r²SCAN run on substitutional Al on an In site near the amorphous HfO2/amorphous In2O3 interface, 6.7 Å from interface 1 on the amorphous In2O3 side (remark: one site in one model; shallow levels aren't counted) finished: stable charge q between the valence and conduction band edges of a-In2O3 = 0.00 e